Crystal, Space group, Theory, avg. Bader vol. (Y) [Å³], avg. Bader vol. (Pt) [Å³], avg. Bader vol. (Ga) [Å³], avg. Bader vol. (B) [Å³]
Y2Pt6GaB, #166, r²SCAN, 14.8, 21.4, 11.7, 5.2